We ran GGA-PBEsol on Cs2SrMnBr6 [Fm-3m] and found that its formation enthalpy is -1.72 eV atom⁻¹.
When CuHg2GaSe3S [Cm] is calculated with r²SCAN+SOC, the formation enthalpy is -0.43 eV atom⁻¹.
When KCdP [P-6m2] is calculated with PBEsol+D3(BJ), the formation enthalpy is -0.32 eV atom⁻¹.
When B7P2Bi3Sb2 [R3m] is calculated with LDA (remark: doubtful: it includes the strain energy of another functional's geometry), the formation enthalpy is 0.52 eV atom⁻¹.